Task: estimate the r2SCAN+rVV10 result for triclinic ordered InTe₀.₅S₂.₅ (P1, no. 1).
Answer: volume per atom 27.6 Å^3/atom

Q: What does HSE06+D3 give for hexagonal ordered GaSe₀.₇₅S₀.₂₅ (P6₃mc, no. 186)?
A: The volume per atom is 22.9 Å^3/atom.